DFT results

[r2SCAN] barium zirconium borate (BaZr(BO3)2) (space group #148), hole self-trapping: polaron binding energy = 0.74 eV, level energy relative to the VBM (E − E_VBM) = 2.05 eV, lattice distortion energy = 1.31 eV
[r2SCAN] distorted perovskite strontium hafnium sulfide, electron self-trapping (remark: no self-trapped carrier was found): polaron binding energy = 0.00 eV
[r2SCAN] Al2C3N6 (space group #167), electron self-trapping: polaron binding energy = 0.15 eV, level depth from the CBM (E_CBM − E) = 1.99 eV, lattice distortion energy = 1.84 eV
[r2SCAN] sperrylite (platinum diarsenide), hole self-trapping (remark: no self-trapped carrier was found): polaron binding energy = 0.00 eV
[r2SCAN] HfCu2Te2S (space group #12), hole self-trapping (remark: no self-trapped carrier was found): polaron binding energy = 0.00 eV
[r2SCAN] K3VO3S (space group P21/m), self-trapped electron: polaron binding energy = 0.75 eV, level depth from the CBM (E_CBM − E) = 1.65 eV, lattice distortion energy = 0.90 eV, hopping energy barrier E_hop = 0.30 eV
[r2SCAN] cadmium beryllium sulfide (CdBeS2) (space group #122), hole self-trapping (remark: no self-trapped carrier was found): polaron binding energy = 0.00 eV
[r2SCAN] sodium silver oxide (Na3AgO2) (space group #72), electron self-trapping (remark: no self-trapped carrier was found): polaron binding energy = 0.00 eV
[r2SCAN] rubidium samarium oxide (RbSmO2) (space group #166), hole self-trapping: polaron binding energy = 0.49 eV, level energy relative to the VBM (E − E_VBM) = 1.36 eV, lattice distortion energy = 0.87 eV
[r2SCAN+rVV10] MgIn2SnAs4 (space group I-42m), self-trapped hole (remark: no self-trapped carrier was found): polaron binding energy = 0.00 eV
[r2SCAN+rVV10] I-copper tungsten sulfide, hole self-trapping (remark: no self-trapped carrier was found): polaron binding energy = 0.00 eV
[r2SCAN+rVV10] Ba2GeP2 (space group #14), hole self-trapping (remark: no self-trapped carrier was found): polaron binding energy = 0.00 eV
[r2SCAN+rVV10] barium aluminum telluride (BaAl2Te4) (space group #125), hole self-trapping (remark: no self-trapped carrier was found): polaron binding energy = 0.00 eV
[r2SCAN] gamma-TCP, electron self-trapping: polaron binding energy = 0.55 eV, level depth from the CBM (E_CBM − E) = 1.74 eV, lattice distortion energy = 1.19 eV, hopping energy barrier E_hop = 0.12 eV
[r2SCAN] barium hafnium nitride (BaHfN2) (space group #129), hole self-trapping (remark: no self-trapped carrier was found): polaron binding energy = 0.00 eV
[r2SCAN] potassium bismuth fluoride (KBi4F13) (space group #82), hole self-trapping: polaron binding energy = 1.06 eV, level energy relative to the VBM (E − E_VBM) = 2.51 eV, lattice distortion energy = 1.45 eV, hopping energy barrier E_hop = 0.33 eV